With r2SCAN, we obtain for pseudowollastonite-type BaGeO3 (space group C2/c) (species: CO2, start: crystal) a −ΔE<sub>rxn</sub> for CO<sub>2</sub> uptake of 1.48 eV per molecule and a CO<sub>2</sub> mass uptake (step 1) of 12.8 %.